Simulation summary

With ωB97X-D3(BJ), we obtain for gaseous ZnMe2(NHMe2) (name: (dimethylamine)dimethylzinc) a Hirshfeld charge q(Zn) of 0.41 e, a Hirshfeld partial charge on each Me ligand of -0.29 e and a Hirshfeld charge on the dimethylamine ligand of 0.18 e.